In-Ga-O in the amorphous phase (In:Ga at. ratio 2:1), H atom (of a hydroxyl; nearest O at 0.985 and 1.84 Å; its O has In at 2.13 Å (which has 6 O), In at 2.16 Å (6 O)) at interstitial H (charge +1; as a hydroxyl; nearest metals In at 2.5 Å, In at 2.6 Å, In at 2.7 Å, In at 2.7 Å and Ga at 3.2 Å) by LAK on r2SCAN geometries (remark: such values missed their lab check, which had only other elements; a learned potential made the glass) => ²H quadrupole coupling C_Q (eQV_zz/h) 0.232 MHz, quadrupole asymmetry parameter η 0.05